Calculations on In8AsPSb6 [Imm2] with DFT (PBE) yield a formation energy referenced to the Amm2 phases of In4AsSb3 and In4PSb3 of 0.182 meV per atom.